- double perovskite Cs2AgSbCl6 (space group Fm-3m): r²SCAN (remark: doubtful: it includes the strain energy of another functional's geometry) energy of formation -1.52 eV/atom
- B2 NiAl (space group Pm-3m): DFT-LDA (remark: doubtful: it includes the strain energy of another functional's geometry) energy of formation -0.70 eV/atom; vs experimental value: formation enthalpy = -118 kJ/mol, or -0.611 eV/atom
- monoclinic In₂GaSe₂S (space group Cm): PET-OMAD-S+D3(BJ) (machine-learned potential) energy of formation -0.50 eV/atom
- orthorhombic MnCoNi₂ (space group Pmmm): PET-OMat-S (machine-learned potential) energy of formation -0.02 eV/atom
- trigonal Be₅ZnO₆ (space group P31m): GGA-PBE energy of formation -2.50 eV/atom
- tetragonal Na₄Fe₂ZnCdAs₄ (space group I4̄2m): GGA-PBE (remark: not the ground state; doubtful: it includes the strain energy of another functional's geometry) energy of formation -0.22 eV/atom
- alpha-GeSe (space group Pnma): r²SCAN (remark: doubtful: it includes the strain energy of another functional's geometry) energy of formation -0.19 eV/atom; vs experimental value: formation enthalpy = -50.3 kJ/mol (298.15 K)
- ellisite (Tl₃AsS₃): MACE-MPA-0 (machine-learned potential) energy of formation -0.32 eV/atom